rhombohedral SnAlCr$_2$Ti$_4$ (R$\bar{3}$m); SevenNet-l3i5 (machine-learned potential); lowest optical-branch frequency at the BZ center (negative for an imaginary mode): 67.41 1/cm
hexagonal BeZrSi (P6$_3$/mmc), -3% (11$\bar{2}$0) biaxial strain; LDA; elastic strain energy: 29.48 meV per atom; half-trace of the in-plane stress tensor (compression negative): -11.96 GPa
orthorhombic SnGe$_2$SiO$_8$ (Immm), +1.5% [001] uniaxial strain; SevenNet-0 (machine-learned potential); elastic strain energy: 2.202 meV per atom; σ (uniaxial, tension positive): 4.605 GPa
cubic PbCsCl$_3$ (Pm$\bar{3}$m), +1.6% (111) biaxial strain; GW (G0W0 from PBE); computed smallest valence-to-conduction band gap at the same k-point: 3.147 eV
orthorhombic ordered Ge$_{0.5}$Si$_{0.5}$O$_2$ (C222$_1$), +2% [001] uniaxial strain, lateral dimensions fixed; HSE06@PBE; computed E$_g$: 6.10 eV
rhombohedral Ti$_2$NiFeO$_6$ (R3); PBE+U; volume per atom: 10.6 Å³/atom
rhombohedral Al$_3$GaInAs$_5$ (R3m); r²SCAN; average electron effective mass: 0.08 m_0
trigonal ZnPbS$_2$ (P3m1); rev-vdW-DF2; computed smallest valence-to-conduction band gap at the same k-point: 1.497 eV
monoclinic Al$_4$ScYN$_6$ (Cm), with the lattice vectors of YScGa$_4$N$_6$; r²SCAN; mean NN distance: 1.977 Å; ⟨d$_{NN}$⟩ (Al site, 4-fold coordination): 1.936 Å
orthorhombic ZnCd$_2$CuO$_4$ (Amm2); r2SCAN+D4 (remark: doubtful: it includes the strain energy of another functional's geometry); heat of formation: -1.15 eV/atom
B1 PbTe; r²SCAN; modulus of rigidity (Hill average): 26.80 GPa; isotropic Young's modulus in the Voigt–Reuss–Hill (VRH) scheme: 66.71 GPa; second-order elastic constant C$_{11}$: 117.7 GPa; second-order elastic constant C$_{12}$: 6.41 GPa; second-order elastic constant C$_{44}$: 15.64 GPa; vs measured: shear modulus = 22.6 GPa, Young's modulus = 56 GPa (cubic, polycrystal, 293 K), C11 = 107.95 GPa (single crystal, 303.2 K), C12 = 7.64 GPa (single crystal, 303.2 K), C44 = 13.43 GPa (altaite, 298 K)
L10 CuAu; EAM (force field) (remark: doubtful: it relaxed to a cell whose proportions differ from the given one's by over 8%; without LO-TO splitting); highest Γ-point phonon frequency: 196 1/cm
BaCaTi2O6 (P4/mmm); PBEsol; bulk modulus B: 182 GPa
tetragonal Hf$_2$LaNaO$_6$ (I$\bar{4}$2m); PBEsol; computed E$_g$: 3.99 eV
rhombohedral Cu$_2$AgNi (R$\bar{3}$m); PBE; total magnetic moment per atom: 0.03 Bohr magnetons per atom
cubic ordered Si$_{0.125}$Ge$_{0.875}$ (P$\bar{4}$3m), under biaxial strain of +2% in the (110) plane, other dimensions fixed; GFN1-xTB (tight binding); elastic strain energy: 8.946 meV per atom; half-trace of the in-plane stress tensor (compression negative): 2.829 GPa